DFT results

[r2SCAN] SnGe13 in P1, No. 1, Ga atom occupying a Ge lattice site (Ga(Ge)) (site 12 of 13), 1 of 26 replaced: lattice constant a = 4.050 Å, lattice constant b = 9.095 Å, lattice constant c = 9.950 Å, mean distance from the doped site to its 4 nearest neighbours = 2.444 Å, change in volume per atom = -0.022 %
[SevenNet-0 (machine-learned potential)] Ti3Co5Al2 in P4/mmm, No. 123, (110) slab, 8.2 Å thick film: surface energy = 1.50 J/m²
[HSE06] SrIrZn2 in R-3m, No. 166, (11-20) slab, 10.7 Å thick film (remark: doubtful: it includes the strain energy of another functional's geometry): surface energy = 1.09 J/m²
[rVV10] TaWMo3S10 in Cm, No. 8: density of states within about 0.4 eV of the Fermi level = 0.256 states/eV per atom
[LDA] Mg4Au3In in R-3m, No. 166: density of states within about 0.4 eV of the Fermi level = 0.294 states/eV per atom
[PBEsol] Ta3Nb4 in I4/mmm, No. 139, (110) slab, 9.3 Å thick film: density of states within about 0.2 eV of the Fermi level = 1.325 states/eV per atom
[r2SCAN] VO2 in I4/m, (100) surface, 5.0 Å film: work function = 5.53 eV [experiment: VO2 (P21/c): work function = 4.81 eV]
[PBEsol] CaZnAl in Imm2, No. 44, (100) slab, 9.0 Å thick film: work function = 3.72 eV